Computed values

Formula  System  Functional  Effective coordination number of Co  Average bond distance of Co to its bonded neighbors [angstrom]  Effective coordination number of Zr  Average bond distance of Zr to its bonded neighbors [angstrom]  Effective coordination number of O  Average bond distance of O to its bonded neighbors [angstrom]
monoclinic (P21/c) ZrO2 with Co on 3.12% of the cation sites and compensating vacancies on 1.56% of the O sites  stress-free, one quasi-random Zr31CoO63 cell  r2SCAN+rVV10  5.7  2.121  6.7  2.138  3.4  2.139